Calculated properties

gas-phase formation of Rh(CH2CHCH2)2Br and CH3CHCH2 from Rh(CH2CHCH2)3 and HBr by protonolysis
functional: r²SCAN-D4//ωB97X-D3(BJ)
remark: the same calculation in ωB97M-V missed its lab check on activation energies
singlet TS enthalpy relative to isolated reactants (T = 298 K): 3.1 kJ mol⁻¹

AlSb, Br-for-Sb substitution, atoms exchanged with reservoirs of the pure elements
functional: r²SCAN+rVV10 with HSE06 band edges
remark: not checked against measurements
defect formation energy at mid-gap: 1.42 eV
most stable charge state with the Fermi level at midgap: 2 e

bare β-Si3N4(0001), C atom (in C5H5; bonded to H and 2 C; one of 4 alike) of reacted MgCp2 (split into C5H5Mg (on N and Si) and C5H5 (on Si)), coverage 0.67 per nm²
functional: HSE06 ΔSCF on r²SCAN+rVV10 geometries
remark: its lab check passed, but had no case like this; the surface is metastable, as it has a lower form; other products may be lower
EB(C 1s) (adsorbate-free surface E_vac = 0, calibrated to one experimental line): 289.64 eV

Si, pair made of S at a substitutional site and S at a substitutional site, ground-state structure at each charge state q
functional: DD-r²SCAN
(+/0) defect level above the top of the valence band: 0.95 eV
dε(+1/0)/dP, referenced to the VBM: -10 meV/GPa
pressure derivative of the (+1/0) level depth below the conduction-band minimum: -7 meV/GPa

O vacancy near the interface of amorphous SiO2 on rutile SnO2(101), 1.9 Å into the rutile SnO2 from interface 1, total charge 0, reaction: the O vacancy + H2 → 2 H on its cations
functional: r²SCAN + harmonic transition-state theory
remark: one path at one site in one model; the H2 is bound to the site; only H's modes are counted, with one too many at the saddle; no tunnelling; not checked against measurements
hydrogen/deuterium rate ratio of the forward reaction at 125 °C: 1.6
hydrogen/deuterium rate ratio of the forward reaction at 400 °C: 1.3
deuterium kinetic isotope effect (kH/kD) for the backward reaction at 125 °C: 0.9
deuterium kinetic isotope effect (kH/kD) for the backward reaction at 400 °C: 0.9

amorphous gallium-zinc oxide (5:1 Ga:Zn), O atom (bonded to 3 Ga at 1.87 to 1.91 Å), no defects, quench #4
functional: LAK on r²SCAN geometries
remark: such values missed their lab check; a learned potential made the glass
¹⁷O C_Q: 5.31 MHz

AlN, pair made of a Zn-for-Al substitution and a Zn-for-Al substitution, charge -1, spin 1/2, about Cs symmetry, nucleus: Al with 4 N at 1.87 to 1.91 Å, 4.36 Å from the atom with the most spin, mean of 2 alike
functional: DD-PBE0 on HSE06 geometries
aluminum-27 nuclear quadrupole coupling eQV_zz/h: 3.20 MHz
∫(ρ↑ − ρ↓) dV over the atom's Voronoi cell: 0.002 electrons

amorphous 2:1:3 indium-gallium-zinc oxide, O atom (bonded to 4 Zn; 2.92 Å from the defect) at an O vacancy (charge +2; the missing O was bonded to 1 In, 1 Ga and 2 Zn; nearest metals Zn at 2.1 Å, Zn at 2.3 Å, In at 2.4 Å, Ga at 2.4 Å and Zn at 3.3 Å)
functional: HSE06 on r²SCAN geometries
remark: such values missed their lab check; a learned potential made the glass
¹⁷O C_Q: -2.77 MHz

the aqueous cleavage of the Si-O bond of Si(CH3)2F-OSiH3 (a cluster model of a low-k organosilicate) by water, 3 further explicit waters, in pure water, an alternative to the lowest path found, associative path
functional: DLPNO-CCSD(T)/CBS//B3LYP-D4 plus ωB97M-V/SMD solvation
remark: this method missed its lab check
largest free energy barrier at 25 °C measured from the reactants or any preceding minimum: 121.1 kJ mol⁻¹

interstitial hydrogen in amorphous indium zinc oxide (In:Zn = 1:3), 153-atom model no. 7, EF = E_CBM, chemical potential from ½H2
functional: DD-PBE0
remark: a learned potential made the glass; the activation energy is too high, to judge by measurements
E_f + Em (lowest formation energy, long-range migration barrier), q = +1: 0.19 eV

Ge DB backed by three Ge atoms near the Ge(001)/Al2O3 interface, 0.7 Å into the Ge from interface 1, the upper (001) face of Ge against Al2O3, total charge 0, reaction: Ge-H + H′2 → Ge-H′ + HH′
functional: HISS
remark: one path at one site in one model; an end point may not be fully relaxed; more than one step, with one saddle converged; the path dips below its start; HSE06 and r2SCAN have different tops; not checked against measurements
forward reaction barrier: 0.29 eV

InN (space group P63mc) with 1.39% Sn occupancy of the In sites (4.5×10²⁰ Sn atoms per cm³), regularly spaced neutral dopants, constrained to the pristine r2SCAN cell, no SO coupling
functional: TASK on r²SCAN geometries
remark: not checked against measurements
number of delocalised electrons contributed per dopant: 1

O diffusion along the coincidence interface of Ir(111) with Al-terminated α-Al2O3(0001), matched at 3:1 surface cells, rotated by 30°, Al2O3 strained by -1.1% and -1.1%
functional: RPBE
remark: the same calculation in r2SCAN missed its lab check; an idealized interface; the cell's two interfaces act on each other across the thin layer
segregation energy relative to the most stable site in bulk Ir (negative = favourable): -1.68 eV

the reaction Ru(EtCp)2* → Ru(cyclo[C(CHCH3)CHCHCHCH])(EtCp)* + H* on Al-terminated RuAl(100) precovered with 4.3 C2H5 per nm², 1.61 nm² cell
functional: r²SCAN+rVV10//rev-vdW-DF2
remark: the same calculation in rev-vdW-DF2 missed its lab check on clean surfaces' barriers
energy barrier for the surface reaction from the adsorbed initial state: 1.71 eV
Ea,app (from the gas-phase reactant): 0.98 eV
change in transition-state energy from the clean surface, with both energies relative to the gas: 0.54 eV

HfSiO4 in I41/amd, Ni on Hf's site
functional: r²SCAN with HSE06 band edges
remark: a further charge may be stable; this method missed its lab check
upper limit of the stable charge-state range: 2 e
lowest stable defect charge state: -3 e

Ge(111), with one H on each top Ge atom, etch step (*Ge)2GeI2 + I(g) → (*Ge)GeI3 + *Ge• (I• breaking the Ge-Ge back bond; once the site has reacted with 1 HI), 1.25 nm² cell
functional: r²SCAN+rVV10
remark: this method missed its lab check on barriers; its electronic state is in doubt; semilocal DFT tends to lower or remove radicals' barriers
E(TS) − E(adsorbed state): 0.39 eV
reverse barrier: 0.32 eV